First-principles data

At the HSE level, HfTiO4 (I41md) (+2.25% biaxial strain in the (001) plane, other dimensions held) shows a calculated direct band gap of 4.035 eV. At the LDA level, AlInO3 (#155) (-3.6% biaxial strain parallel to (10-10)) shows a CBM effective mass of 0.28 mₑ.